First-principles data

Formula, Symmetry, Functional, avg. NN distance at the Ir site (8 neighbors) [angstrom]
IrCoNi2Si8, P2/m, GGA-PBE, 2.441